DFT results

At the PET-OMat-S (machine-learned potential) level, CoNiGe2Si2 in R-3m, no. 166 shows a wavenumber of the lowest-lying optical phonon at the Brillouin zone centre (negative if imaginary) of 85.92 cm-1.
According to DFT-PBEsol, ordered Ga0.6Al0.4P0.8As0.2 in Cm, no. 8 has a wavenumber of the lowest-lying optical phonon at the Brillouin zone centre (negative if imaginary) of 76.59 cm-1.
According to PET-OMAD-S (machine-learned potential), WTiSi2 in P-6m2, no. 187 has a wavenumber of the lowest-lying optical phonon at the Brillouin zone centre (negative if imaginary) of 163.6 cm-1.
According to DFT-PBEsol, SnGe2SSe2 in P3m1 has a wavenumber of the lowest-lying optical phonon at the Brillouin zone centre (negative if imaginary) of 62.80 cm-1.
According to DFT-PBEsol, TaMoC2 in Imm2, no. 44 has a wavenumber of the lowest-lying optical phonon at the Brillouin zone centre (negative if imaginary) of 202.5 cm-1.
At the PET-OMAD-S (machine-learned potential) level, CsInI2 in P-3m1, no. 164 shows a wavenumber of the lowest-lying optical phonon at the Brillouin zone centre (negative if imaginary) of 35.98 cm-1.
At the MACE-MPA-0 (machine-learned potential) level, Sc2AlN3 in C2/m, no. 12 shows a wavenumber of the lowest-lying optical phonon at the Brillouin zone centre (negative if imaginary) of 64.51 cm-1.
At the PET-OMat-S (machine-learned potential) level, TiWAl in Fmm2, no. 42 shows a wavenumber of the lowest-lying optical phonon at the Brillouin zone centre (negative if imaginary) of 68.24 cm-1.
According to PET-OMAD-S (machine-learned potential), ordered In0.6Al0.4P in I-4m2, no. 119 has a wavenumber of the lowest-lying optical phonon at the Brillouin zone centre (negative if imaginary) of 54.85 cm-1.
At the DFT (LDA) level, ordered InTe0.5Se0.5 in P63mc, no. 186 shows a wavenumber of the lowest-lying optical phonon at the Brillouin zone centre (negative if imaginary) of 15.30 cm-1.
According to DFT-PBEsol, RuCuAl4 in I422, no. 97 has a wavenumber of the lowest-lying optical phonon at the Brillouin zone centre (negative if imaginary) of 148.5 cm-1.
At the PET-OMAD-S (machine-learned potential) level, ordered Ta0.5Nb0.5WO4 in Cmm2, no. 35 shows a wavenumber of the lowest-lying optical phonon at the Brillouin zone centre (negative if imaginary) of 127.4 cm-1.